Relaxed structures from a DFT study of these cases:
- P on Si's site with added H near the interface of SiO2 on the polar faces of 4H-SiC
- P on Si's site near the interface of SiO2 on the polar faces of 4H-SiC

They can include metastable forms and reference structures, such as a clean host or a free molecule. Learned potentials proposed many of the starting structures, and made any amorphous part.

A periodic cell (C91H9O63PSi119), relaxed in r2SCAN:
283
Lattice="11.0972 0 0 -0.4268 11.089 0 -0.8096 0.6209 25.9901" pbc="T T T"
C 4.052 4.626 0.501
C 4.924 1.623 0.635
C 3.164 7.617 0.633
C 7.948 1.033 0.73
C 1.874 2.372 0.749
C 0.959 5.291 0.721
C 6.148 6.853 0.7
C 8.265 9.018 0.698
C 2.307 10.55 0.749
C 10.838 0.102 0.757
C 10 3.042 0.777
C 7.02 3.879 0.775
C 9.17 6.056 0.81
C 0.171 8.279 0.797
C 5.293 9.804 0.775
Si 3.615 2.886 1.223
Si 2.742 5.843 1.165
Si 6.583 2.164 1.344
Si 5.727 5.12 1.292
Si 7.842 7.311 1.35
Si 4.868 8.075 1.333
Si 1.883 8.808 1.338
Si 7.021 10.311 1.264
Si 1.447 0.651 1.37
Si 0.592 3.568 1.375
Si 8.724 4.306 1.386
Si -0.239 6.574 1.428
Si 9.97 9.489 1.371
Si 4.022 11.032 1.352
Si 9.62 1.355 1.488
C 2.733 5.829 3.12
C 6.577 2.138 3.232
C 3.604 2.884 3.153
C 5.712 5.098 3.193
C 7.859 7.307 3.232
C 4.863 8.06 3.215
C 1.886 8.794 3.226
C 7.016 10.299 3.187
C 4.019 11.023 3.233
C 1.451 0.657 3.251
C 9.583 1.376 3.324
C 0.6 3.595 3.254
C 8.718 4.343 3.259
C -0.241 6.559 3.282
C 9.981 9.509 3.253
Si 3.167 1.164 3.848
Si 5.292 3.373 3.839
Si 2.322 4.108 3.81
Si 4.431 6.327 3.818
Si 1.476 7.058 3.843
Si 6.575 8.559 3.835
Si 6.154 0.416 3.858
Si 0.19 1.882 3.914
Si 8.28 2.62 3.889
Si 10.426 4.831 3.887
Si 7.421 5.582 3.853
Si 9.563 7.792 3.885
Si 3.589 9.294 3.858
Si 0.597 10.016 3.871
Si 8.707 10.739 3.894
C 5.293 3.364 5.742
C 2.319 4.103 5.72
C 7.421 5.583 5.746
C 4.431 6.327 5.722
C 1.467 7.057 5.738
C 6.569 8.552 5.735
C 6.149 0.402 5.753
C 3.162 1.156 5.753
C 0.175 1.881 5.79
C 8.275 2.62 5.772
C 10.42 4.835 5.767
C 9.561 7.795 5.768
C 3.584 9.289 5.752
C 0.592 10.019 5.763
C 8.699 10.743 5.777
Si 1.457 0.654 6.398
Si 9.553 1.381 6.392
Si 6.565 2.121 6.383
Si 3.59 2.875 6.38
Si 0.615 3.611 6.376
Si 8.706 4.35 6.378
Si 5.708 5.096 6.359
Si 2.736 5.82 6.362
Si -0.244 6.564 6.371
Si 7.843 7.315 6.366
Si 4.862 8.052 6.367
Si 1.876 8.788 6.37
Si 9.983 9.52 6.4
Si 6.993 10.263 6.398
Si 4.014 11.01 6.387
C 5.705 5.096 8.244
C 2.724 5.81 8.248
C 7.836 7.323 8.244
C 1.865 8.791 8.25
C 1.454 0.656 8.288
C 9.546 1.377 8.27
C 6.561 2.108 8.27
C 3.589 2.869 8.28
C 0.613 3.608 8.255
C 8.705 4.35 8.26
C -0.248 6.567 8.251
C 4.855 8.046 8.265
C 9.976 9.525 8.288
C 6.99 10.262 8.293
C 4.011 11.005 8.285
Si 6.97 3.841 8.847
Si 7.846 0.891 8.941
Si 4.858 1.637 8.941
Si 1.885 2.387 8.922
Si 10.009 3.094 8.861
Si 4.008 4.594 8.907
Si 1.019 5.327 8.9
Si 9.125 6.109 8.853
Si 6.145 6.815 8.893
Si 3.126 7.541 8.857
Si 0.163 8.289 8.895
Si 8.264 9.031 8.926
Si 5.287 9.772 8.925
Si 2.306 10.507 8.908
Si -0.689 11.255 8.913
C 10.016 3.085 10.725
C 6.963 3.83 10.698
C 9.111 6.125 10.716
C 3.083 7.527 10.717
C 1.885 2.398 10.829
C 4.014 4.596 10.815
C 1.008 5.319 10.806
C 6.136 6.822 10.796
C 0.149 8.284 10.783
C 8.268 9.032 10.838
C 5.285 9.757 10.836
C 2.304 10.506 10.8
C -0.688 11.268 10.804
C 7.848 0.88 10.871
C 4.858 1.634 10.871
Si 8.7 4.351 11.129
Si 4.763 8.01 11.324
Si 1.456 0.664 11.413
Si 5.751 5.081 11.393
Si 2.718 5.819 11.424
Si -0.288 6.548 11.4
Si 1.848 8.779 11.397
Si 9.991 9.539 11.406
Si 9.565 1.413 11.469
Si 6.585 2.142 11.465
Si 3.581 2.889 11.498
Si 0.576 3.606 11.46
Si 7.836 7.32 11.486
Si 6.999 10.224 11.534
Si 4.004 10.977 11.48
C 8.716 4.351 12.855
C 4.59 7.962 13.143
H 5.573 8.398 13.231
C 1.481 0.675 13.272
C 5.812 5.077 13.272
C 2.747 5.821 13.327
C -0.283 6.513 13.298
C 1.813 8.783 13.278
C 10.018 9.571 13.265
C 9.59 1.463 13.44
C 6.613 2.154 13.392
C 0.553 3.617 13.419
C 4.021 10.954 13.405
C 3.578 2.912 13.462
C 7.928 7.316 13.472
C 7.07 10.235 13.496
Si 8.348 2.873 13.901
Si 10.187 4.784 13.869
Si 7.627 5.439 13.868
Si 4.505 6.271 13.875
Si 1.418 7.046 13.891
Si 9.676 7.831 13.889
Si 0.613 10.049 13.888
Si 6.166 0.406 14.009
Si 3.174 1.138 13.966
Si 0.233 1.875 14.005
Si 5.344 3.403 13.961
Si 2.233 4.182 14.045
Si 3.482 9.195 13.98
Si 8.788 10.799 13.974
P 6.825 8.528 14.533
C 8.718 4.379 15.181
H 1.313 7.099 15.342
O 4.757 6.164 15.514
O 9.943 8.035 15.507
O 0.716 10.221 15.541
O 6.023 0.512 15.613
O 2.989 1.034 15.603
O 5.515 3.627 15.59
O 3.349 8.911 15.606
O 9.046 10.641 15.614
O 0.466 1.675 15.667
O 2.01 4.496 15.666
O 7.543 8.648 15.967
Si 1.566 0.558 16.234
H 8.707 4.406 16.267
Si 9.064 9.157 16.28
Si 5.189 4.93 16.494
H 10.426 1.776 17.093
Si 2.431 5.149 17.101
O 2.523 6.765 17.123
Si 3.16 8.264 17.096
Si 6.245 0.859 17.157
O 7.478 1.892 17.307
O 3.907 4.567 17.409
O 6.297 5.311 17.606
O 4.651 8.267 17.732
O 4.912 1.554 17.77
O 9.298 9.064 17.849
O 1.251 11.505 17.837
O 6.16 10.529 17.857
O 10.038 1.563 17.954
O 2.163 9.121 18.049
O 1.532 4.601 18.331
Si 8.641 2.214 18.388
O 8.784 3.834 18.524
Si 5.715 9.147 18.569
O 9.088 6.54 18.691
Si 8.609 8.072 18.943
O 7.001 8.215 18.864
Si 1.558 10.331 18.946
Si 4.601 2.283 19.188
Si 5.925 5.112 19.213
O 3.032 2.639 19.34
O 5.518 3.568 19.455
Si 8.766 5.148 19.474
Si 1.908 3.743 19.67
H 4.886 6.037 19.661
O 0.181 10.032 19.733
O 8.189 1.505 19.775
O 5.017 9.585 19.953
O 7.276 5.346 20.075
O 2.635 10.673 20.125
O 0.547 3.041 20.204
O 5.056 1.203 20.297
O 9.136 8.599 20.366
Si 4.18 10.778 20.637
O 9.824 4.918 20.666
O 2.445 4.712 20.883
Si -0.928 9.736 20.874
Si 8.702 1.206 21.276
Si -0.496 3.645 21.303
O 9.307 11.039 21.3
O 9.543 2.519 21.734
O 1.05 6.743 21.77
O 7.393 0.955 22.219
Si 1.661 5.294 22.183
O -0.193 9.086 22.163
O 4.593 10.662 22.199
O 0.429 4.254 22.508
Si 0.191 7.661 22.793
Si 5.658 11.54 23.065
O 9.955 6.813 23.209
O 2.544 5.547 23.513
O 5.221 1.576 23.809
O 8.824 4.457 24.091
O 1.131 7.893 24.095
O 4.086 3.696 24.214
O 9.747 2.024 24.313
O 5.088 5.98 24.317
O 3.93 8.17 24.273
O 6.665 8.25 24.275
O 2.377 10.101 24.327
O 8.713 10.359 24.331
O 6.176 10.672 24.313
O -0.006 11.245 24.327
O 2.625 1.567 24.355
Si 9.577 5.877 24.467
Si 3.68 5.176 24.609
Si 4.074 2.198 24.737
Si 5.317 7.507 24.823
Si 2.438 8.551 24.779
Si 7.314 9.667 24.836
Si 1.494 11.309 24.896
Si 9.625 11.62 24.883
Si 8.784 3.119 25.039
O 7.428 2.142 25.321
O -0.11 5.653 25.283
O 8.529 6.755 25.35
H 0.981 3.004 25.644
H 6.242 4.487 25.671
H -0.66 8.854 25.692
H 4.452 10.433 25.672

A periodic cell (C91H9O63PSi119, charge +1, net moment 1 μB), relaxed in r2SCAN:
283
Lattice="11.0972 0 0 -0.4268 11.089 0 -0.8096 0.6209 25.9901" pbc="T T T"
C 4.057 4.631 0.5
C 4.926 1.63 0.641
C 3.171 7.62 0.631
C 7.955 1.035 0.728
C 1.88 2.376 0.749
C 0.967 5.295 0.719
C 6.156 6.857 0.696
C 8.273 9.02 0.696
C 2.313 10.553 0.748
C 10.845 0.106 0.754
C 10.008 3.046 0.777
C 7.027 3.883 0.77
C 9.178 6.06 0.808
C 0.179 8.282 0.795
C 5.298 9.81 0.775
Si 3.619 2.893 1.223
Si 2.749 5.847 1.161
Si 6.59 2.169 1.338
Si 5.733 5.124 1.285
Si 7.85 7.315 1.344
Si 4.875 8.079 1.327
Si 1.891 8.812 1.333
Si 7.028 10.315 1.258
Si 1.454 0.655 1.366
Si 0.599 3.573 1.372
Si 8.732 4.31 1.38
Si -0.23 6.578 1.425
Si 9.979 9.493 1.367
Si 4.027 11.037 1.35
Si 9.627 1.359 1.484
C 2.741 5.835 3.12
C 6.586 2.143 3.228
C 3.61 2.891 3.155
C 5.72 5.104 3.189
C 7.868 7.311 3.229
C 4.871 8.064 3.212
C 1.896 8.798 3.225
C 7.026 10.304 3.183
C 4.026 11.029 3.233
C 1.46 0.661 3.25
C 9.593 1.381 3.322
C 0.61 3.601 3.255
C 8.727 4.348 3.256
C -0.23 6.564 3.281
C 9.992 9.514 3.251
Si 6.162 0.421 3.848
Si 3.174 1.171 3.844
Si 5.3 3.378 3.83
Si 2.33 4.117 3.81
Si 7.429 5.586 3.844
Si 4.439 6.332 3.812
Si 1.487 7.064 3.84
Si 6.584 8.563 3.825
Si 0.201 1.888 3.909
Si 8.289 2.624 3.879
Si 10.436 4.836 3.881
Si 9.574 7.797 3.877
Si 3.597 9.299 3.853
Si 0.61 10.02 3.867
Si 8.717 10.743 3.886
C 6.157 0.408 5.746
C 5.299 3.371 5.737
C 2.329 4.115 5.728
C 7.43 5.586 5.741
C 4.441 6.333 5.721
C 1.48 7.065 5.742
C 6.578 8.557 5.73
C 3.17 1.165 5.752
C 0.188 1.889 5.789
C 8.285 2.623 5.766
C 10.43 4.841 5.766
C 9.573 7.8 5.765
C 3.594 9.296 5.752
C 0.608 10.023 5.767
C 8.712 10.747 5.772
Si 5.716 5.1 6.348
Si 7.853 7.318 6.35
Si 1.468 0.661 6.394
Si 9.566 1.388 6.377
Si 6.572 2.129 6.366
Si 3.598 2.884 6.375
Si 0.626 3.62 6.374
Si 8.715 4.352 6.365
Si 2.748 5.833 6.369
Si -0.229 6.57 6.363
Si 4.871 8.058 6.355
Si 1.892 8.791 6.376
Si 9.999 9.524 6.387
Si 7.003 10.27 6.381
Si 4.022 11.019 6.376
C 5.71 5.1 8.238
C -0.229 6.575 8.248
C 7.848 7.324 8.233
C 1.462 0.663 8.292
C 9.562 1.384 8.259
C 6.565 2.119 8.257
C 3.596 2.877 8.282
C 0.626 3.62 8.261
C 8.715 4.349 8.251
C 2.74 5.83 8.273
C 4.868 8.055 8.258
C 1.887 8.792 8.272
C 9.997 9.529 8.28
C 7 10.273 8.28
C 4.016 11.015 8.279
Si 6.977 3.849 8.832
Si 9.146 6.105 8.822
Si 7.859 0.912 8.904
Si 4.865 1.645 8.929
Si 1.892 2.394 8.921
Si 10.022 3.099 8.853
Si 4.015 4.6 8.908
Si 1.034 5.338 8.907
Si 6.148 6.819 8.866
Si 3.162 7.556 8.893
Si 0.181 8.294 8.897
Si 8.283 9.039 8.886
Si 5.29 9.78 8.898
Si 2.314 10.516 8.908
Si -0.68 11.259 8.905
C 10.027 3.086 10.725
C 6.966 3.837 10.69
C 9.141 6.111 10.682
C 7.859 0.914 10.828
C 1.886 2.402 10.836
C 4.016 4.602 10.823
C 1.026 5.335 10.827
C 6.147 6.817 10.771
C 3.156 7.555 10.8
C 0.172 8.289 10.799
C 8.281 9.038 10.794
C 5.288 9.777 10.811
C 2.308 10.516 10.806
C -0.687 11.266 10.808
C 4.86 1.643 10.869
Si 8.709 4.345 11.112
Si 1.453 0.669 11.414
Si 6.583 2.153 11.449
Si 5.749 5.079 11.379
Si 2.74 5.834 11.449
Si -0.279 6.556 11.404
Si 7.859 7.295 11.357
Si 4.863 8.044 11.386
Si 1.876 8.792 11.418
Si 9.997 9.537 11.402
Si 7.001 10.269 11.399
Si 9.567 1.413 11.46
Si 3.579 2.894 11.5
Si 0.582 3.613 11.464
Si 4.002 10.992 11.471
C 8.709 4.343 12.842
C 1.457 0.669 13.276
C 5.792 5.066 13.264
C -0.327 6.533 13.315
C 7.847 7.298 13.302
C 4.89 8.037 13.321
C 1.865 8.786 13.305
C 9.999 9.55 13.286
C 6.993 10.233 13.324
C 6.601 2.155 13.393
C 0.538 3.619 13.428
C 2.76 5.859 13.363
C 4.003 10.971 13.407
C 9.551 1.43 13.459
C 3.561 2.913 13.473
Si 7.594 5.419 13.827
P 6.573 8.512 13.77
Si 8.33 2.871 13.902
Si 10.167 4.788 13.873
Si 4.533 6.273 13.918
Si 1.395 7.066 13.915
Si 9.577 7.827 13.884
Si 0.609 10.041 13.902
Si 6.135 0.42 13.982
Si 3.14 1.141 13.974
Si 0.206 1.863 14.014
Si 5.324 3.399 13.969
Si 3.537 9.218 14.036
Si 8.723 10.745 13.973
Si 2.225 4.19 14.06
C 8.685 4.404 15.172
H 1.249 7.142 15.365
O 4.812 6.179 15.543
O 9.568 7.928 15.518
O 6.085 0.381 15.602
O 2.951 1.005 15.606
O 5.512 3.629 15.595
O 0.659 10.2 15.552
O 8.725 10.478 15.607
O 0.426 1.65 15.672
O 1.987 4.496 15.674
O 3.397 8.924 15.657
Si 1.525 0.535 16.248
O 7.155 8.422 16.2
H 8.659 4.445 16.258
Si 8.688 9.016 16.331
H 6.464 9.067 16.403
Si 5.199 4.925 16.522
H 10.418 1.798 17.12
Si 2.412 5.142 17.112
O 2.493 6.761 17.105
Si 3.138 8.251 17.142
Si 6.223 0.77 17.162
O 7.451 1.799 17.321
O 3.893 4.57 17.401
O 6.291 5.296 17.644
O 4.88 1.47 17.738
O 4.611 8.202 17.817
O 1.218 11.493 17.845
O 9.109 9.013 17.868
O 6.084 10.416 17.875
O 10.01 1.527 17.954
O 2.144 9.122 18.073
O 1.515 4.595 18.337
Si 8.611 2.164 18.4
O 8.734 3.786 18.523
O 8.999 6.496 18.72
Si 5.633 9.083 18.71
Si 8.525 8.019 19.023
Si 1.505 10.323 18.966
Si 4.567 2.229 19.149
O 6.91 8.17 19.063
Si 5.903 5.052 19.245
O 3.006 2.614 19.289
O 5.508 3.496 19.397
Si 8.725 5.089 19.495
Si 1.893 3.717 19.667
H 4.851 5.954 19.707
O 0.112 10.003 19.703
O 8.164 1.449 19.782
O 4.897 9.559 20.039
O 7.243 5.256 20.127
O 0.538 3.006 20.198
O 2.545 10.682 20.172
O 5.008 1.169 20.277
O 9.13 8.539 20.41
O 9.814 4.873 20.657
Si 4.085 10.786 20.698
O 2.443 4.673 20.88
Si -0.95 9.702 20.89
Si 8.682 1.169 21.288
Si -0.501 3.607 21.305
O 9.275 10.995 21.316
O 9.534 2.481 21.727
O 1.05 6.717 21.758
O 7.365 0.935 22.219
Si 1.658 5.268 22.179
O -0.166 9.075 22.158
O 4.521 10.704 22.249
O 0.427 4.226 22.501
Si 0.208 7.644 22.788
Si 5.639 11.543 23.09
O 9.966 6.808 23.205
O 2.542 5.535 23.505
O 5.244 1.597 23.845
O 8.83 4.46 24.09
O 1.15 7.876 24.086
O 4.083 3.7 24.216
O 9.762 2.031 24.309
O 5.087 5.983 24.312
O 3.94 8.178 24.27
O 6.678 8.245 24.272
O 2.374 10.098 24.324
O 8.711 10.37 24.326
O 6.165 10.657 24.318
O -0.003 11.244 24.325
O 2.633 1.565 24.352
Si 9.585 5.878 24.466
Si 3.679 5.18 24.605
Si 4.073 2.206 24.748
Si 5.325 7.508 24.818
Si 2.447 8.55 24.775
Si 7.32 9.665 24.833
Si 1.498 11.309 24.893
Si 9.63 11.625 24.88
Si 8.796 3.122 25.038
O 7.447 2.136 25.321
O -0.102 5.651 25.282
O 8.542 6.761 25.349
H 0.988 3.009 25.643
H 6.25 4.492 25.665
H -0.651 8.857 25.689
H 4.455 10.437 25.672

A periodic cell (C91H9O63PSi119, charge +1, net moment 1 μB), relaxed in r2SCAN:
283
Lattice="11.0972 0 0 -0.4268 11.089 0 -0.8096 0.6209 25.9901" pbc="T T T"
C 4.057 4.636 0.498
C 4.926 1.634 0.637
C 3.172 7.625 0.63
C 7.955 1.041 0.725
C 1.88 2.381 0.746
C 0.967 5.3 0.717
C 6.156 6.862 0.695
C 8.273 9.026 0.693
C 2.313 10.558 0.745
C 10.845 0.111 0.752
C 10.007 3.051 0.774
C 7.027 3.888 0.769
C 9.178 6.065 0.806
C 0.179 8.287 0.793
C 5.299 9.815 0.772
Si 3.619 2.898 1.219
Si 2.749 5.852 1.159
Si 6.589 2.173 1.335
Si 5.733 5.129 1.284
Si 7.85 7.32 1.342
Si 4.875 8.084 1.326
Si 1.891 8.817 1.331
Si 7.028 10.32 1.255
Si 4.027 11.041 1.347
Si 1.453 0.659 1.363
Si 0.599 3.578 1.37
Si 8.731 4.315 1.378
Si -0.231 6.583 1.423
Si 9.978 9.498 1.364
Si 9.627 1.364 1.481
C 2.74 5.839 3.118
C 1.458 0.665 3.248
C 6.584 2.148 3.226
C 3.609 2.895 3.152
C 5.719 5.108 3.187
C 7.867 7.316 3.227
C 4.87 8.069 3.211
C 1.894 8.802 3.223
C 9.99 9.518 3.249
C 7.024 10.308 3.181
C 4.024 11.033 3.23
C 9.592 1.385 3.32
C 0.608 3.605 3.252
C 8.726 4.353 3.254
C -0.231 6.568 3.279
Si 6.16 0.425 3.845
Si 3.173 1.175 3.841
Si 5.298 3.382 3.828
Si 2.329 4.121 3.808
Si 7.428 5.59 3.842
Si 4.437 6.337 3.81
Si 1.486 7.069 3.838
Si 6.582 8.568 3.823
Si 0.199 1.892 3.907
Si 8.288 2.629 3.877
Si 10.435 4.84 3.879
Si 9.572 7.801 3.875
Si 3.596 9.304 3.85
Si 0.608 10.024 3.865
Si 8.716 10.748 3.883
C 6.154 0.412 5.744
C 3.167 1.168 5.75
C 5.297 3.374 5.734
C 2.326 4.119 5.726
C 7.428 5.59 5.739
C 4.438 6.337 5.719
C 1.478 7.069 5.739
C 6.576 8.56 5.728
C 3.591 9.299 5.75
C 0.185 1.893 5.787
C 8.282 2.627 5.763
C 10.428 4.845 5.764
C 9.571 7.803 5.763
C 0.606 10.027 5.765
C 8.71 10.751 5.77
Si 5.713 5.104 6.345
Si 7.851 7.322 6.347
Si 1.465 0.664 6.392
Si 9.564 1.391 6.375
Si 6.57 2.132 6.363
Si 3.596 2.887 6.372
Si 0.623 3.623 6.372
Si 8.713 4.355 6.362
Si 2.745 5.837 6.366
Si -0.232 6.574 6.361
Si 4.868 8.061 6.352
Si 1.89 8.795 6.374
Si 9.996 9.528 6.385
Si 7 10.273 6.378
Si 4.019 11.022 6.373
C 8.713 4.352 8.249
C 5.707 5.103 8.236
C -0.233 6.577 8.247
C 7.845 7.327 8.231
C 1.458 0.666 8.29
C 9.558 1.387 8.257
C 6.562 2.121 8.254
C 3.592 2.88 8.28
C 0.622 3.622 8.259
C 2.736 5.834 8.271
C 4.864 8.058 8.255
C 1.883 8.795 8.271
C 9.993 9.532 8.278
C 6.996 10.275 8.278
C 4.012 11.018 8.276
Si 6.973 3.852 8.828
Si 9.143 6.107 8.82
Si 7.855 0.914 8.902
Si 4.861 1.648 8.926
Si 1.889 2.396 8.919
Si 10.018 3.1 8.852
Si 4.011 4.603 8.904
Si 1.03 5.34 8.905
Si 6.145 6.823 8.863
Si 3.159 7.559 8.891
Si 0.176 8.297 8.896
Si 8.279 9.041 8.884
Si 5.285 9.783 8.894
Si 2.31 10.519 8.906
Si -0.684 11.262 8.904
C 10.023 3.085 10.725
C 6.962 3.84 10.686
C 9.137 6.112 10.681
C 7.854 0.916 10.826
C 1.882 2.404 10.835
C 4.011 4.604 10.82
C 1.023 5.336 10.825
C 6.142 6.82 10.769
C 3.152 7.558 10.799
C 0.167 8.292 10.797
C 8.275 9.04 10.792
C 5.281 9.78 10.806
C 2.303 10.519 10.804
C -0.693 11.267 10.808
C 4.855 1.646 10.865
Si 8.705 4.346 11.109
Si 1.448 0.67 11.413
Si 6.578 2.156 11.444
Si 5.744 5.081 11.373
Si 2.736 5.837 11.447
Si -0.283 6.558 11.401
Si 7.855 7.298 11.354
Si 4.859 8.048 11.384
Si 1.87 8.796 11.416
Si 9.991 9.538 11.403
Si 6.993 10.27 11.395
Si 9.561 1.411 11.463
Si 3.574 2.896 11.497
Si 0.578 3.615 11.463
Si 3.996 10.996 11.469
C 8.706 4.341 12.838
C 1.45 0.67 13.275
C 5.787 5.068 13.257
C -0.329 6.532 13.31
C 7.842 7.301 13.302
C 4.886 8.042 13.321
C 1.858 8.789 13.302
C 9.991 9.55 13.288
C 6.979 10.234 13.318
C 6.596 2.159 13.382
C 0.532 3.619 13.429
C 2.757 5.861 13.363
C 3.997 10.975 13.402
C 9.541 1.422 13.471
C 3.556 2.915 13.471
Si 7.589 5.418 13.816
P 6.566 8.518 13.777
Si 8.323 2.87 13.9
Si 10.164 4.79 13.87
Si 4.531 6.278 13.909
Si 1.391 7.069 13.914
Si 9.578 7.825 13.885
Si 0.601 10.043 13.903
Si 6.127 0.427 13.982
Si 3.134 1.142 13.972
Si 0.199 1.861 14.015
Si 5.321 3.399 13.961
Si 3.531 9.225 14.033
Si 8.701 10.73 13.979
Si 2.221 4.192 14.059
C 8.678 4.407 15.168
H 1.246 7.142 15.364
O 4.833 6.191 15.535
O 9.588 7.912 15.518
O 6.075 0.436 15.595
O 2.944 1.005 15.603
O 5.513 3.633 15.588
O 3.374 8.935 15.647
O 0.643 10.206 15.552
O 8.636 10.408 15.602
O 0.422 1.653 15.673
O 1.988 4.503 15.674
Si 1.52 0.536 16.249
H 8.653 4.445 16.254
O 7.126 8.376 16.286
Si 8.665 8.961 16.347
Si 5.194 4.924 16.511
H 6.937 7.487 16.615
H 10.425 1.823 17.116
Si 2.414 5.156 17.11
O 2.513 6.772 17.099
Si 3.151 8.268 17.136
Si 6.238 0.809 17.153
O 7.458 1.855 17.307
O 3.896 4.576 17.395
O 6.289 5.351 17.622
O 4.887 1.513 17.72
O 4.631 8.23 17.787
O 1.219 11.497 17.845
O 10.016 1.554 17.95
O 9.144 9.01 17.868
O 6.125 10.5 17.907
O 2.152 9.128 18.074
O 1.52 4.615 18.338
Si 8.617 2.193 18.394
O 8.746 3.817 18.523
Si 5.668 9.133 18.645
O 9.01 6.52 18.73
Si 8.544 8.047 19.039
O 6.927 8.19 19.032
Si 1.518 10.331 18.967
Si 4.576 2.253 19.137
Si 5.905 5.086 19.235
O 3.015 2.637 19.291
O 5.515 3.53 19.374
Si 8.733 5.112 19.502
Si 1.9 3.736 19.668
H 4.852 5.988 19.69
O 0.129 10.012 19.715
O 8.175 1.481 19.779
O 4.918 9.575 19.992
O 7.244 5.287 20.116
O 0.542 3.031 20.198
O 2.566 10.699 20.16
O 5.024 1.192 20.262
O 9.132 8.569 20.428
O 9.814 4.896 20.67
Si 4.116 10.796 20.666
O 2.449 4.695 20.88
Si -0.936 9.727 20.901
Si 8.691 1.194 21.284
Si -0.496 3.628 21.309
O 9.291 11.025 21.316
O 9.539 2.505 21.73
O 1.053 6.734 21.761
O 7.376 0.954 22.217
Si 1.664 5.287 22.18
O -0.162 9.093 22.171
O 4.548 10.706 22.219
O 0.434 4.244 22.504
Si 0.208 7.657 22.793
Si 5.647 11.551 23.077
O 9.966 6.819 23.205
O 2.548 5.549 23.505
O 5.239 1.597 23.833
O 8.832 4.466 24.087
O 1.149 7.883 24.093
O 4.085 3.705 24.212
O 9.761 2.036 24.308
O 5.092 5.988 24.313
O 3.941 8.182 24.269
O 6.678 8.252 24.271
O 2.378 10.104 24.322
O 8.713 10.374 24.324
O 6.169 10.665 24.309
O -0.002 11.25 24.323
O 2.631 1.572 24.351
Si 9.586 5.885 24.464
Si 3.683 5.186 24.605
Si 4.074 2.21 24.742
Si 5.327 7.514 24.817
Si 2.449 8.556 24.775
Si 7.32 9.672 24.83
Si 1.499 11.315 24.89
Si 9.631 11.63 24.877
Si 8.795 3.128 25.035
O 7.444 2.144 25.318
O -0.102 5.657 25.28
O 8.541 6.766 25.348
H 0.988 3.013 25.641
H 6.249 4.498 25.664
H -0.652 8.862 25.688
H 4.456 10.442 25.669
